At the r2SCAN level, tetragonal W$_{3}$B$_{2}$ (P4/mbm, tetragonal) shows a formation energy from the elements of -0.28 eV per atom.
According to r2SCAN, cubic Ba$_{3}$PbO$_{5}$ (P-43m, cubic) has a formation energy from the elements of -2.25 eV per atom.